Computed values

monoclinic SbAsO4 (P21/m, no. 11), (011) surface, outermost layer Sb, subsurface O and 2 O, from the bulk band edges by HSE → E_vac − E_CBM 1.35 eV
cubic PtRb2Cl6 (Fm-3m, no. 225), Rb-on-Pt antisite defect, at the chemical potential limit most favorable to the defect by r2SCAN+rVV10 with HSE06 band edges → formation energy with the Fermi level at midgap 5.10 eV
orthorhombic ZnCaSrSbAs (Cmc21, no. 36), (010) surface, outermost layer Sr, subsurface As, from the bulk band edges by HSE → E_vac − E_VBM 2.45 eV
monoclinic V2Ni2O7 (P21/c, no. 14), (100) surface, outermost layer O, subsurface O, from the bulk band edges by HSE → E_vac − E_CBM 5.32 eV
orthorhombic TaCoSe4 (Pmn21, no. 31) by r2SCAN+rVV10 → layer thickness between outermost atomic planes 3.38 Å, bulk interlayer spacing 6.14 Å, minimum interatomic separation between neighbouring layers 3.60 Å
orthorhombic AlY2Si2 (Immm, no. 71), (121) surface, outermost layer Y, subsurface Si by r²SCAN → outward relaxation of surface Y atoms relative to the slab center -0.10 Å
cuprite Cu2O, N atom occupying an O lattice site paired with a Mg atom occupying a Cu lattice site by r²SCAN (remark: Mg_Cu–N_O(0) has rearranged away from the named sites) → complex binding energy (Mg_Cu[1+] + N_O[1-] ⇌ (Mg_Cu–N_O)[0], positive if bound) 1.02 eV
orthorhombic BeSeO3·H2O (P212121, no. 19), vacant O site, under growth conditions most conducive to the defect, on the 4a site at (0.23, 0.42, 0.14) by r2SCAN with HSE06 band edges (remark: further charges may be stable) → formation energy with the Fermi level at midgap 2.89 eV